Formula; Space group; Case; Method; ΔEf [eV]
Pd2Ni3GeSi3; Amm2; neutral Ge vacancy, 36-atom cell, from the pure elements; PBEsol; -0.2